Computed values

Compound & Symmetry & System & Method & Remark & Result \\
\hline
SrLi2GeS2Se2 & C2 & - & PET-OMat-S (machine-learned potential) & without LO-TO splitting & highest-frequency Γ mode without LO–TO splitting 370 cm⁻¹ \\
cubic V$_6$AlGe & Pm$\bar{3}$ & - & r²SCAN & - & V/N 13.5 A^3/atom \\
tetragonal Ga$_4$As$_2$BiP & I$\bar{4}$ & -0.8% biaxial strain in the (110) plane & HSE06 & - & computed minimum direct band gap 0.741 eV \\
monoclinic Ba$_2$Zn$_3$ & C2/m & - & HSE06 & - & computed band gap 0.00 eV \\
wolframite InTaO$_4$ & P2/c & +2.25% shear strain between [100] and [010] & HSE06 & - & computed band gap 5.30 eV \\
rhombohedral Y$_2$Ru$_3$Pt & R$\bar{3}$m & - & SevenNet-0 (machine-learned potential) & - & polycrystalline shear modulus in the Voigt-Reuss-Hill approximation 25.34 GPa; Hill-averaged Young's modulus 72.64 GPa; C$_{11}$ 225.6 GPa; C$_{12}$ 175.7 GPa; C$_{13}$ 146.5 GPa; C$_{33}$ 249.1 GPa \\
monoclinic Ga$_2$B$_2$As$_2$PSb & P2 & - & HSE06 & - & E$_f$ 0.00 eV atom⁻¹ \\
orthorhombic In$_5$GaP$_4$Sb$_2$ & C222 & - & SG4 & - & K$_0$ 59 GPa \\
hexagonal RbLa$_2$TlSe$_4$ & P$\bar{6}$m2 & - & GGA-PBEsol & - & E$_f$ -1.58 eV atom⁻¹ \\
TiRh2NiB & P4/mmm & - & r²SCAN+SOC & - & net spin moment 0.18 Bohr magnetons per atom \\
orthorhombic ZrMoN & Pmn2$_1$ & on the lattice of TiMoN & LDA & - & D(E) averaged from about 0.2 eV below to about 0.2 eV above E$_F$ 0.489 states/eV per atom \\
orthorhombic ordered Sn$_{0.125}$Ge$_{0.125}$Si$_{0.75}$ & Pmm2 & - & ωB97X & - & computed band gap 5.14 eV \\